Task: estimate the r²SCAN+U shifted to the HSE06 gap result for La2CoRuO8 (P-1).
Answer: refractive index at 589 nm (at 21° from a) 3.26, refractive index at 589 nm (at 18° from c) 3.47 and refractive index at 589 nm (at 24° from b) 4.37